monoclinic GeS2 in Pc, substitutional Te on the S site (site 7 of 12), 1/24 substitution by DD-r²SCANH -> calculated maximum gap around the Fermi energy 3.611 eV, calculated electronic gap between occupied and empty levels 3.611 eV [experiment: undoped GeS2 (amorphous): optical gap = 3.07 eV (298 K, Tauc gap)]
orthorhombic ordered InP0.75As0.25 in Pmm2 by DFT (PBEsol) -> calculated maximum gap around the Fermi energy 0.292 eV, calculated electronic gap between occupied and empty levels 0.292 eV
rhombohedral Sc6AlN7 in R-3m, substitutional C on the N site (site 1 of 4), 4.76% C-doped by hybrid DFT (HSE06) -> calculated maximum gap around the Fermi energy 0.783 eV, calculated electronic gap between occupied and empty levels 0.000 eV
orthorhombic Ga5AlP6 in Pmm2 by r²SCAN+D4 -> calculated maximum gap around the Fermi energy 1.849 eV, calculated electronic gap between occupied and empty levels 1.849 eV
RbYIn2Cl6 in R3, Br substituting for Cl (site 2 of 2), 1 in 24 by DFT (PBEsol) -> calculated maximum gap around the Fermi energy 3.412 eV, calculated electronic gap between occupied and empty levels 3.412 eV
monoclinic NaPb2O6I in P21/c, substitutional N on the O site (site 3 of 3), 1/24 substitution by hybrid DFT (HSE06) -> calculated maximum gap around the Fermi energy 2.148 eV, calculated electronic gap between occupied and empty levels 2.148 eV, total spin magnetic moment of the cell 1 μB, max. atomic spin moment m_s 0.697 μB
monoclinic ordered Cd0.75Hg0.25Se0.5Te0.5 in Pm, neutral Te vacancy defect (next to 3 Cd and 1 Hg), 32 atoms per supercell by hybrid DFT (HSE06) -> calculated maximum gap around the Fermi energy 1.433 eV, calculated electronic gap between occupied and empty levels 1.433 eV
Ga4Al3P7 in Imm2 by LC-ωPBE -> calculated maximum gap around the Fermi energy 6.602 eV, calculated electronic gap between occupied and empty levels 6.602 eV
In2GaBAs4 in Pmm2, neutral O interstitial, 32-atom cell by DFT (r2SCAN) -> calculated maximum gap around the Fermi energy 0.588 eV, calculated electronic gap between occupied and empty levels 0.588 eV
Mg2Al4Ti2SO11 in P1, close pair by hybrid DFT (HSE06) (remark: doubtful: the cells may differ in a second way, such as a distortion that only some of them made, so their differences needn't come from the stated change) -> calculated maximum gap around the Fermi energy 3.353 eV, calculated electronic gap between occupied and empty levels 3.353 eV
triclinic ordered Ga0.5Al0.5P0.875As0.125 in P1, neutral H at an interstitial site, 32 atoms per supercell by N12-SX -> calculated maximum gap around the Fermi energy 1.579 eV, calculated electronic gap between occupied and empty levels 0.000 eV
InGaAl2P4 in P2221, Si substituting for P (next to 4 Al), 1 in 16 by vdW-DF2 -> calculated maximum gap around the Fermi energy 1.412 eV, calculated electronic gap between occupied and empty levels 0.000 eV
tetragonal ordered Sn0.25Ge0.5Si0.25Se2 in P-4, substitutional Bi on the Se site (next to 1 Ge and 1 Si), 1/16 substitution by hybrid DFT (HSE06) -> calculated maximum gap around the Fermi energy 1.087 eV, calculated electronic gap between occupied and empty levels 0.000 eV
KNbO3 in P4mm by CAM-B3LYP -> calculated maximum gap around the Fermi energy 6.021 eV, calculated electronic gap between occupied and empty levels 6.021 eV
monoclinic Ag2H2OFI in P21, substitutional Br on the F site, 1/4 substitution by DFT (PBEsol) -> calculated maximum gap around the Fermi energy 1.309 eV, calculated electronic gap between occupied and empty levels 1.309 eV
monoclinic NaH2S2O4 in C2, substitutional P on the S site (3-fold site), 1/8 substitution by DSH (remark: doubtful) -> calculated maximum gap around the Fermi energy 3.893 eV